- VZr₃ (Cmcm): PET-OMat-S (machine-learned potential) bulk modulus 89 GPa
- Al₆CoLa (P4/mmm), on the lattice of LaCoGa6: HSE03 bulk modulus 100 GPa
- CaHgKSb (P4̄3m), on the lattice of KBaHgSb: DFT-PBEsol bulk modulus 13 GPa
- BaPbGe2O6 (Fm-3m): DFT-PBEsol bulk modulus 169 GPa
- VW (Cmmm): MACE-MPA-0 (machine-learned potential) bulk modulus 283 GPa
- AgBGeO₄ (I4̄): MACE-MPA-0+D3(BJ) (machine-learned potential) bulk modulus 115 GPa
- Au₆MnTa (C2/m): DFT-PBEsol bulk modulus 179 GPa
- 2H-Te₂V: rVV10 bulk modulus 35 GPa
- Cr₃Ge₂W₃ (R32): MACE-MPA-0 (machine-learned potential) bulk modulus 262 GPa
- C₂GaMo₃ (P6₃/mmc): DFT-PBEsol bulk modulus 238 GPa
- C₂TaZr₃ (C2/m): MACE-MPA-0 (machine-learned potential) bulk modulus 118 GPa
- YRuZn4 (F-43m): PET-OMAD-S (machine-learned potential) bulk modulus 120 GPa
- ZrB (Pnma), on the lattice of TiB: DFT-PBEsol bulk modulus 373 GPa
- VWZn (P3m1): MACE-MPA-0 (machine-learned potential) bulk modulus 183 GPa
- Ba3FeNb2O9 (P-3m1): PET-OMat-S (machine-learned potential) bulk modulus 112 GPa
- AuGa₂Hg (Cmcm): PET-OMat-S (machine-learned potential) bulk modulus 55 GPa
- Al5AsSb4 (I-4): SevenNet-0+D3(BJ) (machine-learned potential) bulk modulus 57 GPa
- FeTi₅ (Cmmm): DFT-r2SCAN bulk modulus 134 GPa
- AlNi₂Ti₃ (P4/mmm): DFT-r2SCAN bulk modulus 144 GPa
- HfZrTaSe6 (Cm), on the lattice of HfZrTaS6: rVV10 bulk modulus 77 GPa
- GeLa₄Se₂Te (I4/mmm): SevenNet-0 (machine-learned potential) bulk modulus 59 GPa
- Al₃C₂HfN₂ (C2/m): PET-OMat-S (machine-learned potential) bulk modulus 199 GPa
- AlC₂Ta₂Ti₃ (P3m1): PET-OMat-S (machine-learned potential) bulk modulus 148 GPa
- Al₂AsBP₂ (P3m1): PET-MAD-S 1.6 (machine-learned potential) bulk modulus 92 GPa